DFT results

| compound | space group | case | measured | method | remark | result |
|---|---|---|---|---|---|---|
| Li3PSe4 | I-42m | - | - | DFT (LDA) | - | C33 33.52 GPa; C44 15.91 GPa; max. Γ phonon freq. (computed cell) 430.1 cm-1; isotropic Poisson ratio (VRH) 0.372; polycrystalline longitudinal elastic wave velocity v$_{l}$ 3.535 km s⁻¹; aggregate shear-wave velocity V$_{S}$ 1.595 km s⁻¹ |
| Be$_{3}$S$_{2}$Te$_{2}$Zn | No. 160 | - | - | DFT-r2SCAN | - | minimum optical phonon frequency ω$_{min}$ at the Γ point (imaginary modes negative) 58.63 cm-1 |
| Hf3SSe2Te3 | Cm | - | - | PBE+D3(BJ) | - | electronic DOS in a window of about ±0.2 eV centered on the Fermi energy 0.198 states/eV per atom |
| CHfN$_{2}$Zr$_{2}$ | No. 107 | (110) facet, 4.6 Å thick film | - | SevenNet-0 (machine-learned potential) | - | surface energy 1.25 J m-2 |
| ordered Cd$_{0.5}$Hg$_{0.5}$Te | No. 156 | Li atom occupying a Hg lattice site (Li$_{\mathrm{Hg}}$), sublattice concentration 1/9 | - | DFT-PBEsol | - | a-axis lattice constant 4.572 Å; unit-cell edge length c 7.517 Å; average distance from the dopant site to its 4 nearest neighbors 2.700 Å; relative variation of the volume per atom -1.412 % |
| FeAl | Pm-3m | neutral Al-on-Fe antisite, 32-atom cell | - | DFT-PBE | - | mean outward relaxation of the nearest neighbours around the defect 0.111 Å; maximum displacement of a host atom from its unrelaxed position 0.111 Å |
| C$_{2}$Hf$_{2}$N$_{3}$Zr$_{3}$ | No. 71 | (010) facet, 9.1 Å thick film | - | DFT-PBE | doubtful: it includes the strain energy of another functional's geometry | surface energy 1.52 J m-2 |
| A-type Y2O3 | P-3m1 | (11-20) surface, 5.5 Å film | Y2O3 (Ia-3): electron affinity 1.84 eV | DFT-PBE | - | conduction band minimum below the vacuum level 1.67 eV |
| CSi | No. 166 | (11$\bar{2}$0) facet, 7.7 Å thick film | CSi (phase not stated): work function 3.5 eV (effective Richardson value, thermionic emission) | rev-vdW-DF2 | - | work function φ 5.11 eV |
| CaCu$_{2}$Sb$_{2}$Sr | No. 164 | (11$\bar{2}$0) facet, 4.5 Å thick film | - | PET-MAD-S 1.6 (machine-learned potential) | - | surface energy 0.87 J m-2 |
| ilmenite-type MgO$_{3}$Sn | - | (0001) facet, 14.1 Å thick film | - | DFT-PBEsol | - | average distance from each atom to its closest neighbor 2.012 Å; slab thickness between the outermost nuclei 12.29 Å; shortest interatomic contact 1.901 Å |
| low quartz (O$_{2}$Si) | - | (0001) facet, 5.5 Å thick film | O2Si (quartz, P3121): mean surface energy 0.78 J/m² (powder) | DFT-PBEsol | - | surface energy 2.34 J m-2 |